| compound | symmetry | case | theory | energy relative to the unstrained structure [meV atom⁻¹] | uniaxial normal stress (compression negative) [GPa] |
|---|---|---|---|---|---|
| rhombohedral hafnium sulfide (HfS2) | R-3m, #166 | +1% axial strain along [0001] at fixed cross-section | r2SCAN+D3(BJ) | 0.137 | 0.327 |